Computed values

Q: What does ωB97X-D3(BJ) give for the pre-reactive complex in the gas-phase reaction of RhCl(CO)2 with CH3C(O)OH forming Rh(CH3C(O)O)(CO)2 and HCl (singlet)?
A: The H–Cl distance (bond formed in the reaction) is 1.94 Å and the Mayer bond order (MBO) of the H–Cl bond created during the reaction is 0.21.

Q: What does ωB97X-D3(BJ) give for the exit-channel complex of the protolysis ScCl3(g) + HBr(g) → ScBrCl2(g) + HCl(g) (singlet)?
A: The H–Cl distance (bond formed in the reaction) is 1.30 Å and the Mayer bond order (MBO) of the H–Cl bond created during the reaction is 0.91.

Task: estimate the ωB97X-D3(BJ) result for the reactant complex (RC) of the protolysis Sc(CH3O)Cl2(g) + CH3OH(g) → Sc(CH3O)2Cl(g) + HCl(g) (singlet).
Answer: H–Cl distance (bond formed in the reaction) 2.90 Å and Mayer bond order (MBO) of the H–Cl bond created during the reaction 0.00

Q: What does ωB97X-D3(BJ) give for the saddle point of the gas-phase IrCl3 + (CH3)2NNH2 → Ir(CH3N(CH3)NH)Cl2 + HCl protolysis step (triplet path)?
A: The bond-forming H···Cl distance is 1.44 Å and the Mayer bond order of the incipient H···Cl bond is 0.70.